{"compound": "bare rutile GeO₂(110)", "system": "ordered monolayer of the carboxylic acid C7H6O2 (R-COOH → RCOO* + H*, R = phenyl, H* on a surface anion)", "method": "optB88-vdW on rev-vdW-DF2 geometries", "remark": "this kind of calculation missed its lab check; sensitive to the slab's thickness", "most stable coverage by energy per molecule (among 2.8, 3.74 and 4.2) [molecules/nm²]": 2.80}
{"compound": "(101̄0) face of bare ruthenium", "system": "ordered monolayer of the thiol C12H26S (R-SH → RS* + ½ H2, R = dodecyl)", "method": "rev-vdW-DF2", "remark": "this kind of calculation missed its lab check", "coverage Γ with the lowest energy per adsorbed molecule (3.49 or 4.36) [molecules/nm²]": 4.36}